PbTiS3 (Pm-3m, #221) by TPSS => density of electronic states g(E) within roughly 0.2 eV on either side of the Fermi level 0.291 states/eV per atom
PuTl3 (Pm-3m, #221) by PET-OMat-S (machine-learned potential) => cell volume per atom 27.8 Å³ per atom